Task: estimate the HSE06 on r2SCAN geometries result for a Zn atom (bonded to 4 O; 3.41 Å from the defect) at an O vacancy with one H 3.0 Å away (charge -1; as H on metal; the missing O was bonded to 2 Ga and 2 Zn; the metals nearest to the vacant site are Ga at 1.1 Å, Ga at 1.7 Å, Zn at 2.5 Å, Ga at 3.2 Å and Zn at 3.4 Å) in amorphous Ga-Zn mixed oxide with a molar Ga-to-Zn ratio of 2:1 (remark: such values missed their lab check; a learned potential made the glass; metals trap two of the electrons; includes a lasting rearrangement of the glass).
Answer: ⁶⁷Zn NMR quadrupolar coupling parameter C_Q -31.5 MHz

Q: What does DFT (r2SCAN) give for an O vacancy with added H and OH near the interface of SiO2 on Si(001) (model 2) (at a depth of 0.8 Å in the Si from interface 1) (remark: one site in one model; this method missed its lab check)?
A: The O-H bond length, charge state 0 is 0.970 Å, the ω_e of the O-H stretch, charge state 0 is 3586 cm^-1, the fundamental O-H stretch frequency (anharmonic), charge state 0 is 3343 cm^-1, the harmonic O–D stretching frequency, charge state 0 is 2610 cm^-1 and the O-D local vibrational mode (LVM) frequency with anharmonic correction, charge state 0 is 2482 cm^-1.

Task: estimate the DFT (PBEsol) result for H diffusion along the Σ3 (112)[1-10] symmetric tilt grain boundary in fcc Ir (remark: the same calculation in r2SCAN missed its lab check).
Answer: activation energy for migration of interstitial H along [1-10] 0.07 eV and activation energy for migration of interstitial H along [11-1] 0.89 eV

Task: estimate the harmonic transition-state theory on rev-vdW-DF2 result for HfBr4* + SiH3* → HfBr3* + SiH3Br* on the Si-terminated HfSi(210) surface, Miller indices referred to axes b < c < a (remark: this method missed its lab check on barriers; close to its periodic image, so may depend on the cell's size).
Answer: log10 of the backward rate constant in site⁻¹ s⁻¹ at 300 °C and unit coverages 2.7